Compound & Symmetry & Theory & Plasma energy [eV] & √⟨v_F²⟩ [×10⁵ m/s] & λ × ρ$_0$ [×10⁻¹⁶ Ω m²] & min. plasma freq. [eV] & ω$_p$,max [eV] & Product of bulk resistivity and mean free path (ρ$_{0λ}$) along the optimal axis [×10⁻¹⁶ Ω m²] \\
\hline
BaAu$_{11}$Zn & C2/m & DFT-r2SCAN & 4.91 & 7.97 & 17.1 & 4.47 & 5.23 & 15.4 \\